{"formula": "(11-20) KLi2LuSb2 surface", "sg": "No. 164", "case": "t_film = 6.9 Å", "xc": "rMS-RPBEl", "CBM depth below vacuum [eV]": 2.44}
{"formula": "CdSn7O8", "sg": "No. 25", "case": "two-dimensional structure, 1 ML", "xc": "rVV10", "remark": "doubtful", "CBM depth below vacuum [eV]": 3.80}
{"formula": "(010) ordered In0.5Ga0.5P0.5As0.5 surface", "sg": "No. 25", "case": "t_film = 6.1 Å", "xc": "HSE06 hybrid DFT", "CBM depth below vacuum [eV]": 4.62}
{"formula": "(100) Zr2N2O surface", "sg": "No. 12", "case": "t_film = 9.5 Å", "xc": "GGA-PBEsol", "CBM depth below vacuum [eV]": 2.91}
{"formula": "(001) Rh2MoO6 surface", "sg": "No. 136", "case": "t_film = 9.0 Å", "xc": "HSE06 hybrid DFT", "remark": "doubtful", "CBM depth below vacuum [eV]": 3.72}
{"formula": "TiHf2S6", "sg": "No. 162", "case": "two-dimensional structure, number of layers: 2", "xc": "rev-vdW-DF2", "CBM depth below vacuum [eV]": 5.71}
{"formula": "SrS2O6", "case": "Cl substituting for S in a sheet, 25% Cl", "xc": "GGA-PBEsol", "remark": "doubtful", "CBM depth below vacuum [eV]": 5.52}
{"formula": "(010) SrYCuS3 surface", "sg": "No. 11", "case": "t_film = 7.7 Å", "xc": "GGA-PBEsol", "CBM depth below vacuum [eV]": 3.09}
{"formula": "(010) SrCa2Te3 surface", "sg": "No. 71", "case": "t_film = 16.1 Å", "xc": "optB88-vdW", "CBM depth below vacuum [eV]": 2.99}
{"formula": "RhTeBr", "case": "two-dimensional structure", "xc": "r2SCAN meta-GGA", "CBM depth below vacuum [eV]": 5.27}
{"formula": "(100) Tl2MnSnTe4 surface", "sg": "No. 121", "case": "t_film = 8.4 Å", "xc": "r2SCAN meta-GGA", "remark": "not the ground state", "CBM depth below vacuum [eV]": 4.45}
{"formula": "(100) Cs2ZnSnTe4 surface", "sg": "No. 121", "case": "t_film = 9.0 Å", "xc": "HSE06 hybrid DFT", "CBM depth below vacuum [eV]": 3.49}